DFT results

H4O4PbSn (C2), gap: HSE06, wavelength: 589, thickness: 500 / r²SCAN+rVV10 with independent particles and HSE06's gap / ion-clamped dielectric constant within the independent-particle approximation (IPA): 3.84
InGeSe3 (R-3) / r²SCAN+rVV10 with independent particles and r²SCAN+rVV10's gap / ion-clamped dielectric constant within the independent-particle approximation (IPA): 9.13 / difference in optical absorption threshold between polarizations: 0.40 eV
Se2Te (C2) / r²SCAN with independent particles and optB86b-vdW's gap / ion-clamped dielectric constant within the independent-particle approximation (IPA): 32.92 / difference in optical absorption threshold between polarizations: 0.36 eV
BNb2O11Sb3 (P-1) / r²SCAN with independent particles and HSE06's gap / ion-clamped dielectric constant within the independent-particle approximation (IPA): 4.78 / νd: 19.4 / difference in optical absorption threshold between polarizations: 0.20 eV / maximum theoretical power conversion efficiency (PCE) of a solar absorber layer 500 nm thick: 0.6 % / abs. coeff. (589 nm): 0.00 per μm
As8O11 (P1) / r²SCAN with independent particles and G0W0's gap / ion-clamped dielectric constant within the independent-particle approximation (IPA): 3.55 / νd: 28.2 / difference in optical absorption threshold between polarizations: 0.04 eV / abs. coeff. (230 nm): 19.13 per μm
Rb2NaAs (P63/mmc) / r²SCAN+rVV10 with independent particles and r²SCAN+rVV10's gap / ion-clamped dielectric constant within the independent-particle approximation (IPA): 7.06 / difference in optical absorption threshold between polarizations: 0.18 eV
F12Hg3Rb2Sn2 (C2/m) / r²SCAN+rVV10 with independent particles and HSE06's gap / ion-clamped dielectric constant within the independent-particle approximation (IPA): 3.25 / difference in optical absorption threshold between polarizations: 1.24 eV / abs. coeff. (589 nm): 0.00 per μm
AsCsMoO6 (P4_3) / r²SCAN with independent particles and HSE06's gap / ion-clamped dielectric constant within the independent-particle approximation (IPA): 4.98 / νd: 13.3 / difference in optical absorption threshold between polarizations: 0.25 eV / maximum theoretical power conversion efficiency (PCE) of a solar absorber layer 500 nm thick: 1.5 % / abs. coeff. (589 nm): 0.00 per μm
K2CuP (Cmcm), gap: own, wavelength: 589, thickness: 500 / r²SCAN+rVV10 with independent particles and r²SCAN+rVV10's gap / ion-clamped dielectric constant within the independent-particle approximation (IPA): 6.68
Si3Cl4F4 (Cc) / r²SCAN+rVV10 with independent particles and HSE06's gap / ion-clamped dielectric constant within the independent-particle approximation (IPA): 2.86 / νd: 8.8 / difference in optical absorption threshold between polarizations: 2.50 eV / maximum theoretical power conversion efficiency (PCE) of a solar absorber layer 500 nm thick: 5.2 % / abs. coeff. (589 nm): 0.00 per μm
Ac2CaHfS6 (P2_1/c) / r²SCAN with independent particles and HSE06's gap / ion-clamped dielectric constant within the independent-particle approximation (IPA): 5.89 / νd: 13.0 / difference in optical absorption threshold between polarizations: 0.23 eV / maximum theoretical power conversion efficiency (PCE) of a solar absorber layer 500 nm thick: 2.3 % / abs. coeff. (589 nm): 0.00 per μm
InGaTeO6 (P312), gap: HSE06, wavelength: 1064, thickness: 500 / r²SCAN with independent particles and HSE06's gap / ion-clamped dielectric constant within the independent-particle approximation (IPA): 3.88
Br4Cl4ThTi (C2) / r²SCAN+rVV10 with independent particles and HSE06's gap / ion-clamped dielectric constant within the independent-particle approximation (IPA): 3.94 / νd: 12.4 / difference in optical absorption threshold between polarizations: 0.16 eV / maximum theoretical power conversion efficiency (PCE) of a solar absorber layer 500 nm thick: 2.9 % / abs. coeff. (589 nm): 0.00 per μm
AsCdCuSe4 (I-4) / r²SCAN+rVV10 with independent particles and HSE06's gap / ion-clamped dielectric constant within the independent-particle approximation (IPA): 10.41 / difference in optical absorption threshold between polarizations: 0.02 eV / abs. coeff. (589 nm): 37.04 per μm
KBrCl4 (I4/mcm) / r²SCAN+rVV10 with independent particles and HSE06's gap / ion-clamped dielectric constant within the independent-particle approximation (IPA): 4.57 / νd: 7.6 / difference in optical absorption threshold between polarizations: 0.03 eV / abs. coeff. (589 nm): 0.00 per μm
Cl5Cs2OV (I4mm) / an independent-particle absorption spectrum (r²SCAN, shifted to HSE06's gap) / ion-clamped dielectric constant within the independent-particle approximation (IPA): 3.39 / calculated energy of the absorption threshold above the fundamental gap: 0.24 eV
AlSiTe3 (R-3) / r²SCAN with independent particles and r²SCAN's gap / ion-clamped dielectric constant within the independent-particle approximation (IPA): 9.85 / difference in optical absorption threshold between polarizations: 0.17 eV
K4Se4Ti (Pnma) / r²SCAN+rVV10 with independent particles and HSE06's gap / ion-clamped dielectric constant within the independent-particle approximation (IPA): 4.15 / νd: 8.8 / difference in optical absorption threshold between polarizations: 0.03 eV / maximum theoretical power conversion efficiency (PCE) of a solar absorber layer 500 nm thick: 2.4 % / abs. coeff. (589 nm): 0.00 per μm
Al4Mo3O16Zn4 (P6_3mc) / r²SCAN with independent particles and HSE06's gap / ion-clamped dielectric constant within the independent-particle approximation (IPA): 4.97 / νd: 13.0 / difference in optical absorption threshold between polarizations: 0.05 eV / maximum theoretical power conversion efficiency (PCE) of a solar absorber layer 500 nm thick: 3.2 %
AuH3K2 (C2/c) / an independent-particle absorption spectrum (r²SCAN, shifted to HSE06's gap) / ion-clamped dielectric constant within the independent-particle approximation (IPA): 3.82 / IPA birefringence Δn(0) in the static limit: 0.183 / independent-particle refractive index in the long-wavelength limit: 1.95 / difference in optical absorption threshold between polarizations: 1.15 eV / calculated energy of the absorption threshold above the fundamental gap: 0.04 eV
AgLiO4Sr2 (P4/mmm) / r²SCAN with independent particles and r²SCAN's gap / ion-clamped dielectric constant within the independent-particle approximation (IPA): 5.30 / difference in optical absorption threshold between polarizations: 2.16 eV
AgNbMoO6 (Ima2) / r²SCAN with independent particles and HSE06's gap / ion-clamped dielectric constant within the independent-particle approximation (IPA): 4.59 / νd: 15.4 / difference in optical absorption threshold between polarizations: 0.03 eV / abs. coeff. (589 nm): 0.00 per μm
F6Hg3Sn (P-1) / r²SCAN+rVV10 with independent particles and HSE06's gap / ion-clamped dielectric constant within the independent-particle approximation (IPA): 4.46 / difference in optical absorption threshold between polarizations: 0.20 eV / maximum theoretical power conversion efficiency (PCE) of a solar absorber layer 500 nm thick: 5.4 % / abs. coeff. (589 nm): 0.00 per μm
BaGeKP2 (Fmmm) / r²SCAN+rVV10 with independent particles and HSE06's gap / ion-clamped dielectric constant within the independent-particle approximation (IPA): 8.94 / difference in optical absorption threshold between polarizations: 0.39 eV / abs. coeff. (589 nm): 29.50 per μm
Rb2RhCl4F (P4/mmm) / r²SCAN+rVV10 with independent particles and HSE06's gap / ion-clamped dielectric constant within the independent-particle approximation (IPA): 3.02 / difference in optical absorption threshold between polarizations: 0.23 eV / maximum theoretical power conversion efficiency (PCE) of a solar absorber layer 500 nm thick: 4.1 % / abs. coeff. (589 nm): 0.00 per μm
Ba3Ge2O4Te3 (R3m) / r²SCAN with independent particles and HSE06's gap / ion-clamped dielectric constant within the independent-particle approximation (IPA): 4.56 / difference in optical absorption threshold between polarizations: 0.39 eV / maximum theoretical power conversion efficiency (PCE) of a solar absorber layer 500 nm thick: 16.2 % / abs. coeff. (589 nm): 0.00 per μm
defect chalcopyrite CdIn2Te4 / r²SCAN+rVV10 with independent particles and r²SCAN+rVV10's gap / ion-clamped dielectric constant within the independent-particle approximation (IPA): 9.03 / difference in optical absorption threshold between polarizations: 0.14 eV
ScNiP (F-43m) / r²SCAN with independent particles and r²SCAN's gap / ion-clamped dielectric constant within the independent-particle approximation (IPA): 15.47 / difference in optical absorption threshold between polarizations: 0.00 eV
BiSeBr (Pnma) / r²SCAN+rVV10 with independent particles and r²SCAN+rVV10's gap / ion-clamped dielectric constant within the independent-particle approximation (IPA): 8.25 / difference in optical absorption threshold between polarizations: 0.27 eV
K2Mg2O6Te (C2/m) / r²SCAN with independent particles and HSE06's gap / ion-clamped dielectric constant within the independent-particle approximation (IPA): 2.83 / νd: 50.5 / difference in optical absorption threshold between polarizations: 0.14 eV / maximum theoretical power conversion efficiency (PCE) of a solar absorber layer 500 nm thick: 0.0 % / abs. coeff. (589 nm): 0.00 per μm
AlMg4NaP4 (C2/m) / an independent-particle absorption spectrum (r²SCAN, shifted to HSE06's gap) / ion-clamped dielectric constant within the independent-particle approximation (IPA): 7.67 / IPA birefringence Δn(0) in the static limit: 0.035 / independent-particle refractive index in the long-wavelength limit: 2.77 / difference in optical absorption threshold between polarizations: 0.65 eV / calculated energy of the absorption threshold above the fundamental gap: 0.37 eV
CuNaS (P6_3/mmc) / r²SCAN+rVV10 with independent particles and HSE06's gap / ion-clamped dielectric constant within the independent-particle approximation (IPA): 5.73 / difference in optical absorption threshold between polarizations: 2.61 eV / maximum theoretical power conversion efficiency (PCE) of a solar absorber layer 500 nm thick: 29.8 % / abs. coeff. (589 nm): 4.99 per μm